Simulation summary

Crystal	Space group	System	Theory	Remark	Result	lab value
NaGeNbO5	P21/c	-	r²SCAN+rVV10	-	mass per unit volume 4.40 g/cm^3; decomposition energy (negative if stable) 11 meV atom⁻¹; cohesive energy 5.72 eV/atom	-
In$_4$HgP$_4$S	No. 160	-	HSE	-	magnetization M 0.00 μ_B/atom	-
In$_4$Ir$_4$Ba$_3$	No. 217	(110) face	r²SCAN	-	γ$_{surf}$ 0.81 J m⁻²	-
Ti$_7$Fe$_9$O$_{24}$	No. 1	-	r²SCAN+U	the magnetic order is undecided	largest atomic magnetic moment 3.93 μB; magnetization 0.77 T; E(lowest non-FM order) − E(FM) -32 meV per magnetic atom	-
AlZr$_4$N$_2$	No. 63	-	r²SCAN+rVV10	-	shear elastic modulus 102 GPa; E-modulus 255 GPa	-
Ge$_5$TeSe$_4$	No. 12	-	r²SCAN+rVV10	-	mass per unit volume 5.89 g/cm^3; decomposition energy (negative if stable) 81 meV atom⁻¹; cohesive energy 3.49 eV/atom	-
V$_3$GaO$_9$	No. 15	-	r²SCAN+U	-	mass per unit volume 3.12 g/cm^3; decomposition energy (negative if stable) 7 meV atom⁻¹	-
La$_3$SbN$_2$	No. 59	(001) face	r²SCAN	-	work function Φ 2.36 eV	-
Ca2GaSnN	P21/m	-	r²SCAN+rVV10	-	mass per unit volume 4.25 g/cm^3; decomposition energy (negative if stable) 39 meV atom⁻¹; cohesive energy 3.96 eV/atom; density of states at the Fermi level 0.10 per eV per atom	-
CaCO$_3$	No. 2	($\bar{1}$11) face	r²SCAN	-	γ$_{surf}$ 0.44 J m⁻²	CaCO3 (R-3c): surface energy 0.23 J/m² (single crystal, solid-vapour)
edgarbaileyite (Hg$_6$Si$_2$O$_7$)	-	(010) face	r²SCAN	-	γ$_{surf}$ 0.41 J m⁻²	-
RuIn32As7P24	P1	(10-1) surface	r²SCAN+rVV10	-	γ$_{surf}$ 0.78 J m⁻²	-
C$_4$P$_2$F$_{12}$	No. 14	-	r²SCAN+rVV10	-	bulk modulus 12 GPa	-
Al$_4$FeTh	No. 63	double counting: fixed, kelvin: 600, wavelength: 633	r²SCAN+DMFT at 600 K with a fixed double counting	-	band gap in the paramagnetic state (DMFT optics) 0.0 eV; R(633 nm) from DMFT 60 %; optical absorption coefficient α at λ = 633 nm (DMFT) 76.2 per μm; ratio of DMFT to DFT optical spectral weight up to 0.5 eV 92 %; solar absorptance α$_s$ of the smooth metallic surface (DMFT) 38 %; visible light transmittance of a 10 nm metal film (DMFT) 15 %	-
Zn$_4$Pt$_4$La$_3$	No. 71	-	r²SCAN	-	magnetization M 0.00 μ_B/atom	-
LuCrB4	Cmmm	(010) surface, no spin	r²SCAN+rVV10	-	work function Φ 3.89 eV	-